compound	symmetry	case	theory	remark	result
interstitial oxygen near the interface between amorphous HfO$_2$ and the underlying amorphous In$_3$GaZn$_2$O$_8$	-	0.4 Å into the amorphous In3GaZn2O8 from interface 1, bonded to 1 Hf + 1 O + 2 Zn at charge 0, bonded to 2 In + 2 Zn at charge -2	TASK	one site in one model; the glass itself may hold the carrier; not converged with the cell's size; the same calculation in HSE06 missed its lab check	(0/-2) charge transition level above the VBM of amorphous In$_3$GaZn$_2$O$_8$ 0.45 eV
a free-standing (101) film of 8 cation layers cut from polar orthorhombic (Pca21) ZrO2	-	polar axis c, with 1 × (O replaced by 2 F) on each face per 37 Å² cell, faces named by its polarization as cut	r2SCAN+rVV10	not checked against measurements; the film left that phase as it relaxed, and what it became depends on the search	cation interlayer relaxation Δd_1,2 vs. bulk (counted from the P+ surface) -18.1 %; cation interlayer relaxation Δd_2,3 vs. bulk (counted from the P+ surface) 15.4 %; cation interlayer relaxation Δd_3,4 vs. bulk (counted from the P+ surface) -13.5 %; cation interlayer relaxation Δd_4,5 vs. bulk (counted from the P+ surface) 13.0 %; cation interlayer relaxation Δd_5,6 vs. bulk (counted from the P+ surface) -13.5 %; cation interlayer relaxation Δd_6,7 vs. bulk (counted from the P+ surface) 15.4 %
gas-phase reaction Si(NMe2)3(OtBu) → Si(NMe2)3(OH) + Me2C=CH2	-	-	ωB97M-V//PBE0-D3(BJ)	not checked against measurements	298 K reaction enthalpy 64.7 kJ mol⁻¹; Δ$_r$G (298 K, 1 bar) 5 kJ mol⁻¹; Δ$_r$G (500 K, 1 bar) -37 kJ mol⁻¹; Δ$_r$G (700 K, 1 bar) -79 kJ mol⁻¹
B- and P-doped silica glass with B:P:Si = 3:2:14 (simulated as Si$_{28}$B$_6$P$_4$O$_{75}$)	-	one NH3 molecule, most stable site in a single supercell, center 2.27 Å from the nearest unperturbed host atom, shortest guest–host distance d(N–B) = 1.67 Å, static	r2SCAN+rVV10	the glass is a bond-switching model	ω$_{harm}$ of the guest (highest mode, fixed host) 3510 cm-1; harmonic vibrational frequency of the guest's 2nd highest mode with the glass atoms frozen 3470 cm-1; 3rd highest guest harmonic frequency in the frozen-host approximation 3390 cm-1; 4th highest guest harmonic frequency in the frozen-host approximation 1640 cm-1; 5th highest guest harmonic frequency in the frozen-host approximation 1620 cm-1; 6th highest guest harmonic frequency in the frozen-host approximation 1350 cm-1
Al adatom on CuAl(20$\bar{1}$) (C2/m, Al/Cu termination)	-	lowest-energy (1×1) reconstruction found, cell with β = 125°	PBEsol	the same calculation in r2SCAN missed its lab check on pure metals' adatoms; this form of the face wouldn't be stable in equilibrium	hopping barrier along [0$\bar{1}$0] 0.41 eV; E$_a$ of diffusion ∥ [0$\bar{1}$0], formation energy included, stoichiometric crystal at 300 °C 0.73 eV; energy barrier to migration at right angles to [0$\bar{1}$0] 1.01 eV; sum of formation and migration energies for diffusion across [0$\bar{1}$0], stoichiometric composition at 300 °C 1.32 eV
bare RuAl (110) substrate	-	surface Ru atom (bonded to 6 Al and 4 Ru, and to 2 C and Co of the adsorbate; 0.2 Å above the adsorbate-free surface's top heavy atom) beside intact adsorbed Co(CO)3(NO), areal coverage of 1.00 per square nanometer	r2SCAN ΔSCF on r2SCAN+rVV10 geometries	its lab check passed, but had no case like this; its calibration, in a metal, may not carry over; at best metastable, as a reacted form is lower	E$_B$(Ru 3d5/2) (E$_F$ = 0, calibrated to one experimental line) 279.29 eV
NbRh3	P63/mmc	r2SCAN structure	PBEsol + Boltzmann transport with a constant mean free path	the same calculation in r2SCAN missed its lab check; may not be converged	weak-field ordinary Hall coefficient at 295 K with the magnetic field along the a axis 0.588 ×10⁻¹⁰ m³/C; low-field ordinary Hall coefficient R$_H$ at 295 K for B ∥ c 2.88 ×10⁻¹⁰ m³/C; low-field ordinary Hall constant at 295 K, averaged over field directions (positive if hole-like) 1.35 ×10⁻¹⁰ m³/C
H-transfer step from adsorbed CH$_3$C(CH$_3$)OH to the Mo(110) surface, CH$_3$C(CH$_3$)OH* → CH$_3$C(CH$_3$)O* + H*	-	-	RPBE//rev-vdW-DF2	not checked against measurements	energy change of the surface reaction, each species adsorbed on its own -1.31 eV
amorphous InGaZnO4 (cooled at 3 K/ps)	-	O atom (bonded to 1 In and 2 Zn at 1.90 to 2.09 Å), defect-free, quenched sample 7	r²SCAN	such values missed their lab check; a learned potential made the glass; the sign means little, as η is near 1	¹⁷O quadrupole coupling constant (C_Q) 4.31 MHz; EFG asymmetry parameter η 0.97
Nb-on-W substitutional defect in unsupported monolayer 2H-WS$_2$ subjected to 2% equibiaxial compression	-	-	HSE06	such sites, shapes and spins missed their lab check	net spin magnetic moment (q = 0) 1 μ_B; minimum Nb–S distance for defect charge 0 2.43 Å; atomic charge of Nb by Bader partitioning, total charge 0 1.66 e; net spin magnetic moment (q = -1) 0.0 μ_B; minimum Nb–S distance for defect charge -1 2.42 Å; atomic charge of Nb by Bader partitioning, total charge -1 1.65 e
short-circuited Pt(001)/PbTiO$_3$(001)/Pt(001) capacitor with a tetragonal P4mm film	-	21 cation planes thick, ending in TiO2, fcc Pt strained to fit the film, abrupt single-domain model, planes counted from the interface that the polarization points away from	r2SCAN+rVV10	not checked against measurements	cation ⟨q$_{Bader}$⟩ in cation layer 19 2.29 e; cation ⟨q$_{Bader}$⟩ in cation layer 20 1.43 e; cation ⟨q$_{Bader}$⟩ in cation layer 21 2.12 e
amorphous In-Zn-O with In:Zn = 1:3	-	In atom (with a share of the trapped electrons; neighbours O at 2.12, 2.14, 2.23 and 2.27 Å; nearest metal Zn at 2.65 Å; 2.04 Å from the defect) at an O vacancy holding one H (charge -1; as H on metal; the missing O was bonded to 1 In and 3 Zn; nearest metals Zn at 1.5 Å, Zn at 1.8 Å, In at 2.0 Å, Zn at 2.5 Å and Zn at 3.1 Å)	LAK ΔSCF on r2SCAN geometries	not checked against measurements; a learned potential made the glass; it may ionize in a larger cell; metals trap two of the electrons, and in HSE06 such forms are almost never as stable as charge +1; without the cell's charged background, about 0.2 eV higher per unit of positive charge	ΔBE(In 3d) relative to the In mean in the defect-free film -0.13 eV
baddeleyite-type HfO$_2$	-	copper atom occupying a hafnium lattice site, total magnetization (μB): 2 for q = -1, 1 for q = -2, metastable minimum for q = -2	HSE06 + one-dimensional multiphonon theory	the spin is unsure; the host also self-traps holes; other routes probably dominate; depends on where the coupling is taken; such values missed their lab check badly, and real capture can be far faster	direct multiphonon hole capture cross-section at 300 K, charge state -2 1.5e-15 cm²; direct multiphonon hole capture cross-section at 150 K, charge state -2 1.4e-15 cm²; direct multiphonon hole capture cross-section at 450 K, charge state -2 2.2e-15 cm²; direct multiphonon hole capture coefficient at 300 K for the defect in charge state -2 1e-08 cm³/s; apparent activation energy E$_σ$ for hole capture at charge -2, from the cross-section near 300 K 0.02 eV
tetragonal AgPt$_5$Si	P4/mmm	-	r2SCAN + Boltzmann transport	this method missed its lab check	electron mean free path in the a direction at 295 K, as the ρλ product over the electron-phonon resistivity 6.78 nm; electron mean free path λ along c at 295 K, from the ρλ product and the phonon-limited resistivity 5.39 nm; a-axis electron mean free path at 295 K (current-weighted average) 8.85 nm; current-weighted electron mean free path along the c axis at 295 K 6.28 nm
•Si≡(Ge,O,Si) dangling bond near the interface of the HfO$_2$/SiO$_2$/Si$_{0.75}$Ge$_{0.25}$(001) stack with the Si$_{0.75}$Ge$_{0.25}$ strained to Si	-	0.6 Å into the Si0.75Ge0.25 from interface 1, the upper (001) face of Si0.75Ge0.25 against SiO2, total charge 0, reaction: Si• + HF → Si-F + H	HSE06	one path at one site in one model; the released atom ends up bonded, not free; an end point may not be fully relaxed; not checked against measurements	energy of the transition state with respect to the neutral dangling bond plus free HF 0.98 eV; E$_{FS}$ relative to neutral DB + HF(g) -0.82 eV; asymptotic reaction energy (separated reactants to separated products) -0.01 eV
amorphous In-Ga-Zn oxide (In:Ga:Zn = 1:3:6)	-	O atom (bonded to 1 In, 1 Ga and 2 Zn; 2.63 Å from the defect) at an O vacancy holding one H (charge +1; as H on metal; the missing O was bonded to 1 Ga and 3 Zn; nearest metals Ga at 1.7 Å, Zn at 2.1 Å, Zn at 2.4 Å, Zn at 2.8 Å and Zn at 3.3 Å)	LAK on r2SCAN geometries	such values missed their lab check; a learned potential made the glass	¹⁷O quadrupole coupling constant (C_Q) -2.46 MHz
H-terminated Ge(111) (one H per surface Ge atom)	-	etch step (*Ge)SiI3 + HF(g) + H2O(g) → *GeH + H2O(g) + SiI3F(g) (HF breaking the last Si-Ge back bond, with H2O as the proton's relay), 1.25 nm² surface cell	r2SCAN+rVV10	-	product Ge-H bond length (new bond) 1.54 Å
Co(CO)$_3$(NO) on clean C54-TiSi$_2$(001)	-	associative (non-dissociative) adsorption at 0.64 nm⁻²	r2SCAN+rVV10	partly dissociated, with a bond stretched by over 18%; the thin slab distorts; the surface is metastable, as it has a lower form; at best metastable, as a reacted form is lower in r2SCAN+rVV10	adsorbate charge state from Bader charge analysis (net charge, electron gain negative) -3.38 e; ΔΦ 0.56 eV
amorphous Si3N4 with 4.3 NH2 and 4.3 NH per nm²	-	reaction [C5H7O2]* + Ru(chd)(CO)3 → [C5H7O2]Ru(chd)(CO)2* + CO (Ru(chd)(CO)3 = tricarbonyl(1,3-cyclohexadiene)ruthenium) at a full inhibitor layer of acetylacetone (enol) (bound by Hacac + NH2* → C5H7O2* + NH3; 3.4 per nm²), 1.16 nm² cell	rev-vdW-DF2//r2SCAN+rVV10	not checked against measurements; its edge-sharing tetrahedra may be unusually reactive; one patch of a glass that a learned potential made; the slab has a lower form	energy of the adsorbed products relative to the separated reactants 0.66 eV; ΔE$_r$ for non-interacting reactants going to non-interacting products 0.82 eV
gaseous Sn(tBu)4	-	-	PBE0-D3(BJ)	-	Sn-C bond distance, center to ligand 2.216 Å; q$_{IAO}$ of the central Sn 0.95 e; Bader partial charge on the Sn centre 1.46 e
a-SiO$_2$ with a surface OH coverage of 4.1 per nm²	-	reaction O-H* + Hf(NMe2)4 → O-Hf(NMe2)3* + HNMe2 (Hf(NMe2)4 = tetrakis(dimethylamido)hafnium) at a full inhibitor layer of methanesulfonic acid (bound by MeSO3H + OH* → CH3SO3* + H2O; 3.4 per nm²), 1.45 nm² slab cell, gas phase at 10 Pa	transition-state theory on optB88-vdW//r2SCAN+rVV10	not checked against measurements; from a constrained structure, not a true saddle; one patch of a glass that a learned potential made; the slab has a lower form; with estimated vibrations	log10 of the surface reaction rate constant relative to the adsorbed state, k in s⁻¹, T = 250 °C -3.3
Mo(NH$_3$)(OH)* → Mo(NH$_3$)* + OH* on the Mo/N-terminated β-Mo$_2$N(001) surface	-	-	harmonic transition-state theory on RPBE//rev-vdW-DF2	-	200 °C forward rate constant, log10(k/s⁻¹) 6.1; 300 °C forward rate constant, log10(k/s⁻¹) 7.4; 400 °C forward rate constant, log10(k/s⁻¹) 8.3; log10 k$_b$ (s⁻¹ per site, unit coverages) at 300 °C 10.5
polar orthorhombic (space group No. 29) ZrO$_2$ co-substituted with La (3.12% of cation sites) and Y (3.12% of cation sites) plus compensating O-site vacancies (1.56% of O sites)	-	fully relaxed Zr$_{30}$LaYO$_{63}$ supercell, one special quasi-random structure	PBEsol	not checked against measurements	one third of the trace of the optical dielectric tensor 5.45
free pair of neutral magnesium and iodine atoms	-	lowest-lying state found, measured from the free-atom dissociation limit	scalar-relativistic ωB97M-V	not checked against measurements	interaction energy ΔE$_{int}$ at 1.8 Å 4.530 eV; interaction energy ΔE$_{int}$ at 2 Å 0.692 eV; interaction energy ΔE$_{int}$ at 2.2 Å -1.116 eV; interaction energy ΔE$_{int}$ at 2.4 Å -1.837 eV